According to GGA-PBEsol, RbZnSb (P-6m2) has an elastic-constant Debye temperature TD of 204.2 K.

At the r²SCAN level, InAl2PBi2 (P3m1, no. 156) (on the lattice of InAl2PSb2) shows an electronic DOS in a window of about ±0.2 eV centered on the Fermi energy of 0.078 states/eV per atom.

According to PET-OMat-S (machine-learned potential), BaCoIrO6 (P312, no. 149) has a bulk modulus B0 of 92 GPa.

According to r²SCAN, MgMnCr4Se8 (F-43m, no. 216) (remark: without LO-TO splitting) has a highest Γ-point phonon frequency of 296 cm^-1.

According to LDA, Cd3Zn2SeTe4 (R3m) has a computed direct band gap of 0.286 eV.

According to LAK, Ga2AlPSb2 (P3m1, no. 156) has a cell volume per atom of 27.4 Å³/atom.

According to r²SCAN, Zn2PN3 (Cmc21) has a cell volume per atom of 10.4 Å³/atom.

According to PET-OMat-S+D3(BJ) (machine-learned potential), Rb2HgO2 (I4/mmm, no. 139) (-2% biaxial strain in the (110) plane) has a κl,avg (300 K) of 1.980 W m⁻¹ K⁻¹, a phonon thermal conductivity perpendicular to the c-axis at room temperature of 1.544 W m⁻¹ K⁻¹, a lattice thermal conductivity κL along c at room temperature of 2.853 W m⁻¹ K⁻¹ and an isotopically pure lattice thermal conductivity κ_pure at room temperature, averaged over x, y and z of 1.986 W m⁻¹ K⁻¹.